Computed values

compound & symmetry & functional & bulk modulus [GPa] \\
\hline
YNi3Au2 & P6/mmm & SevenNet-l3i5 (machine-learned potential) & 130 \\